monoclinic HfO2 in P21/c, P on Hf's site, charge 0, spin 1/2, about C1 symmetry, nucleus: O with 3 Hf at 2.09 to 2.16 Å, 2.65 Å from the atom with the most spin | HSE06 hybrid DFT (remark: this charge is never the stable one) | principal component of A(¹⁷O) with the smallest absolute value: -9.55 MHz | ¹⁷O HFC principal value Aii (second largest in magnitude): -9.60 MHz | principal component of A(¹⁷O) with the largest absolute value: -29.1 MHz | core-polarisation term of the isotropic ¹⁷O HFCC: 5.03 MHz
alpha-quartz SiO₂ in P3₂21, germanium atom occupying a silicon lattice site neighboring a carbon atom occupying an oxygen lattice site, charge 0, spin 1, about C1 symmetry, nucleus: O with 2 Si at 1.61 to 1.62 Å, 2.75 Å from the atom with the most spin | HSE06 hybrid DFT | principal component of A(¹⁷O) with the smallest absolute value: -9.59 MHz | ¹⁷O HFC principal value Aii (second largest in magnitude): -10.4 MHz | principal component of A(¹⁷O) with the largest absolute value: -16.6 MHz | core-polarisation term of the isotropic ¹⁷O HFCC: 1.75 MHz